{"compound": "La2RuN3", "space_group": "Immm", "system": "neutral La vacancy, 30-atom cell, from the pure elements", "method": "BLYP", "remark": "doubtful: it includes the strain energy of another functional's geometry", "E_form [eV]": 6.32}
{"compound": "orthorhombic InPtSr", "space_group": "Pnma, No. 62", "method": "r²SCAN-L", "remark": "doubtful: it includes the strain energy of another functional's geometry", "E_f [eV per atom]": -0.84}
{"compound": "monoclinic Al₄In₄As₅Sb₃", "space_group": "Cm, No. 8", "system": "neutral antisite aluminum on the arsenic sublattice (Al_As) (site 3 of 5), 32-atom supercell, elemental reference states", "method": "DFT-HSE06", "remark": "doubtful: it includes the strain energy of another functional's geometry", "E_form [eV]": 2.36}
{"compound": "monoclinic BiLa₆Se₅(010) surface", "space_group": "C2/m, No. 12", "system": "film thickness 6.5 Å", "method": "DFT-PBEsol", "γ_surf [J/m^2]": 0.97}
{"compound": "double perovskite CdBa₂TeO₆(110) surface", "system": "film thickness 11.8 Å", "method": "HISS+SOC", "conduction band minimum below the vacuum level [eV]": 3.93}
{"compound": "monoclinic Ga₄B₃P₇", "space_group": "Cm, No. 8", "system": "neutral phosphorus vacancy defect (Vac_P) (site 6 of 7), 42-atom supercell", "method": "DFT-r2SCAN", "total magnetic moment per cell [Bohr magnetons]": 1, "largest local magnetic moment (spin contribution) [Bohr magnetons]": 0.330}
{"compound": "monoclinic Al₂Ag₂SSe₃(100) surface", "space_group": "C2, No. 5", "system": "film thickness 16.3 Å", "method": "rVV10", "conduction band minimum below the vacuum level [eV]": 4.87}
{"compound": "orthorhombic Ag₅CuNi₈", "space_group": "Amm2, No. 38", "method": "DFT-r2SCAN", "mean atomic volume [Å^3/atom]": 13.0}
{"compound": "BaMg2Zn2Ge2", "space_group": "R-3m", "system": "(11-20) surface, 4.5 Å film", "method": "HISS", "calculated E_gap [eV]": 0.55}
{"compound": "orthorhombic SnGa₃V₁₂", "space_group": "Pmmm, No. 47", "system": "neutral antisite vanadium on the gallium sublattice (site 2 of 2), 32-atom supercell", "method": "DFT-PBEsol", "average DOS within approximately ±0.4 eV of the Fermi level [states/eV per atom]": 1.276}
{"compound": "orthorhombic Zn₃HgBeTe₅", "space_group": "Imm2, No. 44", "method": "MACE-MPA-0 (machine-learned potential)", "remark": "without LO-TO splitting", "highest-frequency Γ mode without LO–TO splitting [cm⁻¹]": 464}
{"compound": "rhombohedral Ir₃VY₂", "space_group": "R3̄m, No. 166", "system": "neutral iridium vacancy defect (Va_Ir), 24-atom supercell", "method": "DFT-r2SCAN", "average DOS within approximately ±0.4 eV of the Fermi level [states/eV per atom]": 0.587}
{"compound": "monoclinic Cu₅Ni₄Co", "space_group": "C2/m, No. 12", "method": "DFT-r2SCAN", "mean atomic volume [Å^3/atom]": 11.0}
{"compound": "tetragonal ZnRu₅Nb₄(110) surface", "space_group": "P4/mmm, No. 123", "system": "film thickness 8.9 Å", "method": "DFT (LDA)", "remark": "doubtful", "average DOS within approximately ±0.2 eV of the Fermi level [states/eV per atom]": 0.640}
{"compound": "rhombohedral Ca₄Se₃(101̄1) surface", "space_group": "R3̄m, No. 166", "system": "film thickness 10.6 Å", "method": "DFT-r2SCAN", "remark": "doubtful: the cells may differ in a second way, such as a distortion that only some of them made, so their differences needn't come from the stated change", "γ_surf [J/m^2]": 0.97}
{"compound": "tetragonal PbBeSb₂", "space_group": "I4̄2d, No. 122", "method": "DFT-PBEsol", "average DOS within approximately ±0.4 eV of the Fermi level [states/eV per atom]": 0.192}